Calculated properties

[r2SCAN+rVV10] H-terminated Ge(100)-(2×1) (one H per dimer atom), etch step (*Ge)2(*GeH)Ge(OCH3) + HCl(g) → (*Ge)2GeCl(OCH3) + *GeH2 (HCl breaking the Ge-Ge dimer bond), lateral cell size: 1.28 nm² (remark: not checked against measurements; a proton is already shared or passed in the adsorbed state): adsorption energy before reaction (negative if bound) = -0.54 eV
[DD-r2SCAN] 4H-carborundum, pair made of a S-on-C substitution and a C-on-Si antisite defect (S_C–C_Si), most stable configuration of each charge state (remark: not checked against measurements): relaxation volume (charge +1, Fermi level at the valence band top) = 1.9 Å³, relaxation volume (charge +1, Fermi level at the conduction band bottom) = 2.4 Å³, slope of the formation energy with tensile biaxial strain in the (001) plane (charge +1, Fermi level at the valence band top) = -143 meV/%, slope of the formation energy with tensile strain under uniaxial stress along [100] (charge +1, Fermi level at the valence band top, minimum over orientations) = -101 meV/%, slope of the formation energy with tensile strain under uniaxial stress along [100] (charge +1, Fermi level at the valence band top, maximum over orientations) = 31 meV/%
[r2SCAN+rVV10//rev-vdW-DF2] CH3NH2 on the Al/Cu-terminated (101) facet of the θ phase of CuAl2 (remark: the same calculation in rev-vdW-DF2 missed its lab check on binding energies): harmonic free energy of adsorption at 10 Pa (200 °C) = 0.00 eV, harmonic free energy of adsorption at 10 Pa (300 °C) = 0.24 eV, harmonic free energy of adsorption at 10 Pa (400 °C) = 0.48 eV
[LAK on r2SCAN geometries] AlAs (F-43m) with Be on 3.12% of the Al sites (6.8×10²⁰ cm⁻³), periodic array of neutral dopants, at the undoped r2SCAN lattice, no spin-orbit coupling (remark: not checked against measurements): band velocity relative to the undoped band's (corrected for the array's band folding, at the Fermi surface) = 1, spectral weight kept by the unfolded band (at the Fermi surface) = 97 %, share of the band on Be (at the Fermi surface) = 1.3 %, share of the band on the replaced atom before doping (at the Fermi surface) = 0.6 %
[GGA-PBEsol] cubic aluminium (space group Fm-3m), randomly distributed substitutional Nb on Al sites, defect-to-lattice-site ratio 2.9:100: root-mean-square displacement of the atoms from their lattice sites = 0.04 Å, largest principal strain against the perfect crystal at equal volume (in any cell, uncertain by up to 2 points) = 0.5 %
[HSE06//r2SCAN+rVV10] initially bare GaN(10-10), after replacing 2 N by 3 O at 3.0 places per nm², reaction 2 N(surface) + 3 H2O(g) → 3 O(surface) + 2 NH3(g), 0.99 nm² cell (remark: not checked against measurements): mean reaction energy (from zero up to this coverage) = -2.73 eV, mean reaction energy (from 2.0 per nm² up to this coverage) = -2.38 eV
[r2SCAN+rVV10 on r2SCAN geometries] W atom dissolved interstitially in amorphous SiO2, charge state +2, E_F at midgap, averaged over the lowest-energy site of each cell (remark: not checked against measurements; a learned potential made the glass): solution energy (against bulk W) = 6.80 eV, solution energy (against a free W atom) = -1.55 eV
[rev-vdW-DF2] interstitially dissolved N in the subsurface region of NiAl(110) terminated by Al and Ni, most favorable subsurface site in the 2.15–4.3 Å depth range for the most weakly adsorbed atom at a coverage of 10.0 N atoms per nm² (7 per supercell), the rest left on the surface (remark: this method missed its lab check on pure metals; the layer reconstructs the surface, and other reconstructions may be lower; reference state: metastable, as a structure with a displaced host atom lies over 1 eV lower): energy relative to N on the surface = 0.97 eV
[HSE06 on r2SCAN geometries] amorphous In-Zn oxide (In:Zn = 1:2), O atom (bonded to 1 In and 3 Zn; 3.80 Å from the defect) at interstitial H (charge +1; as a hydroxyl; nearest metals Zn at 2.4 Å, Zn at 2.5 Å, Zn at 2.6 Å, In at 2.7 Å and Zn at 3.0 Å) (remark: such values missed their lab check; a learned potential made the glass): quadrupole coupling C_Q of ¹⁷O = 2.48 MHz
[r²SCAN] amorphous In-Ga-Zn oxide (In:Ga:Zn = 1:4:1), 13 O atoms (those within 4 Å of the defect) at interstitial H (charge -1; as H on metal; nearest metals In at 1.8 Å, Ga at 2.2 Å, Ga at 2.5 Å, Ga at 2.7 Å and In at 2.8 Å) (remark: not checked against measurements; a learned potential made the glass; usually not the lowest form at this charge; includes a lasting rearrangement of the glass; without the cell's charged background, about 0.2 eV higher per unit of positive charge): mean initial-state O 1s binding-energy shift (relative to the same atoms without the defect) = -0.05 eV
[r2SCAN+rVV10] antipolar orthorhombic (Pbca) Hf0.5Zr0.5O2 with S on 6.25% of the anion sites, stress-free, Hf16Zr16O60S4 SQS supercell, one configuration: volume per cation site = 34.46 Å³
[HSE06 ΔSCF on r2SCAN geometries] zinc-blende gallium monophosphide, pair made of a Zn-on-Ga substitution and an O-on-P substitution (Zn_Ga–O_P), charge 0, atom: Zn with 3 P at 2.29 Å, part of the defect (remark: such values missed their lab check, which had only other elements; one k-point can split like atoms by about 0.3 eV): core-level Zn 2p binding-energy shift (relative to Zn on Ga's site at charge -1) = 0.95 eV
[GGA-PBEsol] a single Mg adatom at a B step (with a triangular microfacet) of Pt(111): distance to the nearest Pt atom (at the step's foot) = 2.58 Å, Bader charge (at the step's foot) = 1.48 e, magnitude of its Hirshfeld spin moment (at the step's foot) = 0.00 μB
[DD-PBE0 on HSE06 geometries] monoclinic hafnium dioxide, Be-on-Hf substitution (Be_Hf), spin-1/2 center with charge -1 and roughly C1 symmetry (remark: this charge is never the stable one): net spin on all the Be atoms = 0.00 electrons, net spin on all the Hf atoms = -0.02 electrons, net spin on all the O atoms = 1.02 electrons
[PBE0-D3(BJ)/SMD//B3LYP-D4] aqueous Si-N scission of Si(NHSiH3)2F-NHSiH3 (SiN cluster model) by 2 HF, 3 additional explicit water molecules, 1 M preassociated etchant, alternative associative pathway, not the lowest path found (remark: this method missed its lab check; ωB97M-V's Si-N barriers are far below those from measured etch rates): Gibbs energy barrier at 25 °C (largest rise from the reactants or any minimum reached first) = 59.8 kJ/mol
[ωB97X-D3(BJ)] the transition state of the gas-phase protolysis SiH3N(CH3)2 + H2O2 → SiH2(N(CH3)2)(OOH) + H2, singlet path: magnitude of the imaginary frequency = 1194 cm-1, Si-H distance (additional bond between the two reactants) = 1.84 Å, Si-H Mayer bond order (additional bond between the two reactants) = 0.20, total Hirshfeld charge on the first reactant's atoms = 0.08 e
[r2SCAN+rVV10 on rescaled r2SCAN geometries] orthorhombic iridium monosilicide (space group Pnma), V_Si–F complex (remark: not checked against measurements): log10 of the vacancies per host atom needed to trap half of the F (100 °C) = -32.0, log10 of the vacancies per host atom needed to trap half of the F (400 °C) = -18.1, log10 of the vacancies per host atom needed to trap half of the F (800 °C) = -11.6
[r2SCAN molecular dynamics] F-terminated Si(100)-(2×1) (one F per dimer atom), one impact of a neutral 50 eV Ar atom, 55° off-normal incidence, trajectory 1.84 Å from F sitting 1.5 Å above the top and 1.23 Å from F sitting 1.5 Å above the top, 0 K substrate, depths referenced to the uppermost host atom, positive downward, negative above it (remark: one trajectory, not a mean): kinetic energy of the projectile (at 26.2 fs) = 47.71 eV, kinetic energy of the projectile (at 30.5 fs) = 46.02 eV, kinetic energy of the projectile (at 42.4 fs) = 23.60 eV, kinetic energy of the projectile (at 53.2 fs) = 19.95 eV, kinetic energy of the projectile (at 107.4 fs) = 2.54 eV, kinetic energy of the projectile (at 257 fs) = 0.69 eV
[r2SCAN with HSE06 band edges] zinc-blende BP (space group F-43m), Cr on B's site, in the growth that favours it most, with chemical potentials relative to the elements of -0.51 eV for Cr and -0.33 eV for B (remark: not checked against measurements): formation energy with Fermi level at valence band top (charge +2) = 3.71 eV, formation energy with Fermi level at valence band top (charge +1) = 2.97 eV, formation energy with Fermi level at valence band top (charge 0) = 3.99 eV, formation energy with Fermi level at valence band top (charge -1) = 5.74 eV, formation energy with Fermi level at valence band top (charge -2) = 8.40 eV, formation energy with Fermi level in mid gap = 3.95 eV
[HSE06 on r2SCAN geometries] amorphous Ga-Zn-O with Ga:Zn = 1:2, O atom (bonded to 2 Ga and 2 Zn; 3.90 Å from the defect) at an O vacancy holding one H (charge +1; as H on metal; the missing O was bonded to 1 Ga and 2 Zn; nearest metals Ga at 1.8 Å, Zn at 1.9 Å, Zn at 2.6 Å, Zn at 3.4 Å and Ga at 3.4 Å) (remark: such values missed their lab check; a learned potential made the glass): quadrupole coupling C_Q of ¹⁷O = -4.18 MHz
[LC-ωPBE-D3(BJ)/SMD//B3LYP-D4] aqueous-phase Hf–O bond breaking by H3PO4 in the Hf(OH)3-OY(OH)2(H2O) cluster modelling doped or mixed-composition HfO2, 3 additional explicit water molecules, 1 M etchant, pathway in which the metal first binds the incoming group (remark: this method missed its lab check; the metal has fewer neighbors than in many solids, so may react far more easily than its film; the metal may hold too few waters; ωB97M-V's barriers on metals are below measured ones; forms with a further bridge, which can be much lower, were left out): Gibbs energy barrier at 25 °C (largest rise from the reactants or any minimum reached first, even off the path) = 51.4 kJ/mol, log10 of the Eyring rate per bond in s⁻¹ (25 °C, 1 mol/L of etchant) = 3.8
[DD-PBE0 on HSE06 geometries] hafnium zirconate (space group Pc), pair made of H at an interstitial site and a Ti-on-Hf substitution (H_i–Ti_Hf), polar orthorhombic phase, Hf and Zr in alternate (001) planes, charge -2, spin 1/2, about C1 symmetry, nucleus: Ti with 7 O at 2.05 to 2.51 Å, part of the defect and with the most spin: net spin on the atom (in its Voronoi cell) = 0.912 electrons
[DD-r2SCAN] cubic yttrium(III) oxide, pair made of an Y-site vacancy and a Si-on-Y substitution (V_Y–Si_Y), most stable configuration of each charge state (remark: not checked against measurements): lowest principal value of the elastic dipole (positive if it expands the crystal) (charge -2, Fermi level at the valence band top) = -9.2 eV, middle principal value of the elastic dipole (positive if it expands the crystal) (charge -2, Fermi level at the valence band top) = -1.5 eV, highest principal value of the elastic dipole (positive if it expands the crystal) (charge -2, Fermi level at the valence band top) = 0.4 eV
[HSE06 ΔSCF on r2SCAN geometries] amorphous Ga-Zn-O with Ga:Zn = 2:1, O atom (of a hydroxyl; neighbours Zn at 2.02 Å (which has 4 O), Zn at 2.11 Å (5 O), Ga at 2.23 Å (4 O); H at 0.967 Å; 0.97 Å from the defect) at interstitial H (charge -1; as a hydroxyl; nearest metals Ga at 2.5 Å, Zn at 2.5 Å, Zn at 2.5 Å, Ga at 3.0 Å and Ga at 3.0 Å) (remark: a learned potential made the glass; metals trap two of the electrons; includes a lasting rearrangement of the glass; without the cell's charged background, about 0.2 eV higher per unit of positive charge): core-level O 1s binding-energy shift (relative to its element's mean in the defect-free film) = 0.38 eV
[HSE] rock-salt magnesium monoxide, pair made of a Li-on-Mg substitution and a B-on-Mg substitution (Li_Mg–B_Mg), most stable configuration of each charge state (remark: not checked against measurements): relaxation volume (charge 0) = 0.7 Å³, slope of the formation energy with tensile biaxial strain in the (001) plane (charge 0, minimum over orientations) = -22 meV/%, slope of the formation energy with tensile biaxial strain in the (001) plane (charge 0, maximum over orientations) = 15 meV/%, slope of the formation energy with tensile strain under uniaxial stress along [110] (charge 0, minimum over orientations) = -34 meV/%, slope of the formation energy with tensile strain under uniaxial stress along [110] (charge 0, maximum over orientations) = 37 meV/%
[rev-vdW-DF2] Au(111) (clean surface), ordered monolayer of the sulfonic acid C18H38O3S (R-SO3H → RSO3* + ½ H2, R = octadecyl), molecules packed at 3.92 per nm², 2 to a cell (remark: without the herringbone reconstruction): number of gauche bonds in the tails = 0 per cell, mean number of bonds to the surface = 2 per molecule, mean bond length from the molecule's O to the surface's Au = 2.30 Å
[rev-vdW-DF2] Ag(111) (clean surface), ordered monolayer of the thiol C11H25NS (R-SH → RS* + ½ H2, R = 11-aminoundecyl), molecules packed at 4.63 per nm², 1 to a cell (remark: this kind of calculation missed its lab check; without the metal adatoms that real thiolates bind; such tilts were far too large): tilt of the tails from the surface normal = 38 degrees
[ωB97M-V/C-PCM//B3LYP-D4] the aqueous oxidation of the Si-H bond of Si(SiH3)F2-H (a cluster model of silicon) by ClO⁻, 3 further explicit waters, etchant at 1 mol/L, an alternative to the lowest path found, multistep oxidation (remark: this method missed its lab check; rough, as a constrained structure stands in for a saddle; only the oxidant's O transfer was searched, and its Cl transfer may be much faster): Gibbs energy barrier at 25 °C (largest rise from the reactants or any minimum reached first) = 56.1 kJ/mol
[RPBE//rev-vdW-DF2] Si2Cl6* dissociation to SiCl2SiCl3* + Cl* on the (112) face of Si-terminated tetragonal MoSi2 carrying 1.8 C6H6 per nm², periodic surface cell of 1.65 square nanometres (remark: the clean surface's cell may differ in width; the clean surface's value is doubtful; it binds differently on the clean surface): energy of the transition state less that on the clean surface, both relative to the gas = 0.06 eV
[PBEsol on rescaled r2SCAN geometries] tetragonal titanium trialuminide (space group I4/mmm), S_i migration (remark: not checked against measurements): migration barrier for diffusion in three dimensions (without zero-point energy) = 1.18 eV, migration barrier for diffusion in three dimensions (with zero-point energy from r2SCAN) = 1.15 eV
[PBEsol on rescaled r2SCAN geometries] hexagonal zirconium boride (space group P6/mmm), V_Zr–F complex, F at a site neighboring 1 B (remark: not checked against measurements): binding energy of interstitial F to the vacancy (positive if they attract, without zero-point energy) = 3.30 eV, binding energy of interstitial F to the vacancy (positive if they attract, with zero-point energy from r2SCAN) = 3.33 eV
[r2SCAN+rVV10] α-cristobalite SiO2(101) with 4.9 single silanols per nm², band of the antisymmetric Si-C stretch of CH3 bonded to Si (mixed with the motion of the slab's own bonds; rock of CH3 bonded to Si; 2 modes per cell) at the reacting site before the step O-SiMe3* + AlMe3 → O-AlMe2* + SiMe4 (earlier: SiMe3(NMe2) binds at O-H and loses NMe2 as HNMe2), 1.6 nm² cell (remark: such values missed their lab check in r2SCAN+rVV10; less sure, as it couples to atoms that were held): harmonic wavenumber (intensity-weighted mean) = 690 cm-1, harmonic wavenumber with D in place of H = 589 cm-1